## trigonal Bi3CN2Sc9 (space group P-3m1)
optB88-vdW results
density of states within about 0.4 eV of the Fermi level: 0.850 states/eV per atom